According to r²SCAN, Pb1 Sr3 Te4 (Pmmm, no. 47) has a mean electronic relative permittivity of 7.378 and a long-wavelength refractive index (mean over directions) of 2.716.
According to PBEsol, Mg2HgSTe2 (Imm2) (remark: doubtful) has a mean electronic relative permittivity of 7.203 and a long-wavelength refractive index (mean over directions) of 2.684.
At the PBEsol level, Ca1 Cd2 Li2 Te4 (C2/m, no. 12) (remark: doubtful) shows a mean electronic relative permittivity of 7.692 and a long-wavelength refractive index (mean over directions) of 2.773.
At the AM05 level, Te2 Tl1 Y1 (R-3m, no. 166) shows a mean electronic relative permittivity of 9.867 and a long-wavelength refractive index (mean over directions) of 3.141.
According to r2SCAN+D3(BJ)-ATM, vacancy-ordered double perovskite Cs2HfCl6 has a mean electronic relative permittivity of 2.824, a long-wavelength refractive index (mean over directions) of 1.681 and a birefringence (extraordinary less ordinary index) of 0.000.
At the PBEsol level, Ba3Mg3Sb2AsH3 (R3) shows a mean electronic relative permittivity of 9.218, a long-wavelength refractive index (mean over directions) of 3.036 and a birefringence (extraordinary less ordinary index) of -0.145.
At the PBEsol level, Cu3PS4 (Pmn21) (+1.6% biaxial strain in the (001) plane, other dimensions held) (remark: doubtful) shows a mean electronic relative permittivity of 10.35 and a long-wavelength refractive index (mean over directions) of 3.217.
At the PBEsol level, Ag4 C2 O1 S5 (P1, no. 1) (remark: doubtful) shows a mean electronic relative permittivity of 7.617 and a long-wavelength refractive index (mean over directions) of 2.760.
At the PBEsol level, Ag3 Cl6 Cu1 Na2 (C2, no. 5) ((100)-plane biaxial strain: -2.4%) (remark: doubtful) shows a mean electronic relative permittivity of 3.583 and a long-wavelength refractive index (mean over directions) of 1.893.
According to PBEsol, Cs2 K2 P2 Zn1 (R-3m, no. 166) ((11-20)-plane biaxial strain: +1.5%) (remark: doubtful) has a mean electronic relative permittivity of 5.046 and a long-wavelength refractive index (mean over directions) of 2.246.
According to PBEsol, wurtz-stannite Ag2ZnSiS4 ((001)-plane biaxial strain: +2%) (remark: doubtful) has a mean electronic relative permittivity of 6.750 and a long-wavelength refractive index (mean over directions) of 2.598.
According to r²SCAN, At1 H2 Li3 (I4/mmm, no. 139) has a mean electronic relative permittivity of 4.431, a long-wavelength refractive index (mean over directions) of 2.105 and a birefringence (extraordinary less ordinary index) of 0.028.
At the r2SCAN+D3(BJ) level, Li5InO4 (C2/m) shows a mean electronic relative permittivity of 3.232 and a long-wavelength refractive index (mean over directions) of 1.798.
At the r2SCAN+D3(BJ) level, In2 O4 Sr1 (Pnma, no. 62) ((010)-plane biaxial strain: -3%) shows a mean electronic relative permittivity of 4.176 and a long-wavelength refractive index (mean over directions) of 2.044.
According to r²SCAN, Fr1 Ga1 O2 (I-42d, no. 122) ((001)-plane biaxial strain: -3.6%) has a mean electronic relative permittivity of 3.533, a long-wavelength refractive index (mean over directions) of 1.880 and a birefringence (extraordinary less ordinary index) of 0.004.
At the r²SCAN level, ordered Mg2Si0.5Ge0.5O4 (F-43m, no. 216) shows a mean electronic relative permittivity of 3.030, a long-wavelength refractive index (mean over directions) of 1.741 and a birefringence (extraordinary less ordinary index) of 0.000.
At the LDA level, rhombohedral KNbO3 (R3m) (+2% biaxial strain in the (0001) plane, other dimensions held) shows a mean electronic relative permittivity of 5.040, a long-wavelength refractive index (mean over directions) of 2.245 and a birefringence (extraordinary less ordinary index) of -0.153. When unstrained KNbO3 (Amm2) is measured, the electronic permittivity is 4.69, the refractive index is 2.3 and the size of the birefringence is 0.1478 (single crystal).
At the LDA level, As2 Ba1 Sr2 (P-3m1, no. 164) shows a mean electronic relative permittivity of 7.957 and a long-wavelength refractive index (mean over directions) of 2.821.
At the r²SCAN level, S3 Se2 Te1 Zn6 (C2, no. 5) shows a mean electronic relative permittivity of 6.192 and a long-wavelength refractive index (mean over directions) of 2.488.
According to EV93, Be1 Cu2 S4 Si1 (I-42m, no. 121) ((100)-plane biaxial strain: +1%) has a mean electronic relative permittivity of 6.692 and a long-wavelength refractive index (mean over directions) of 2.587.
According to r2SCAN+D3(BJ), Al1 O4 Ta1 (C2/m, no. 12) has a mean electronic relative permittivity of 3.647 and a long-wavelength refractive index (mean over directions) of 1.910.
According to PBEsol, K2AlTlTe4 (I-42m) (remark: doubtful) has a mean electronic relative permittivity of 8.953 and a long-wavelength refractive index (mean over directions) of 2.992.
According to PBEsol, Mg1 Pb1 S1 Se1 (C2/m, no. 12) (remark: doubtful) has a mean electronic relative permittivity of 10.23 and a long-wavelength refractive index (mean over directions) of 3.199.
According to r²SCAN, Al1 Nb1 O6 Sr2 (I4/m, no. 87) (uniaxial strain ∥ [110]: +1.2%) (remark: doubtful) has a mean electronic relative permittivity of 4.236 and a long-wavelength refractive index (mean over directions) of 2.058.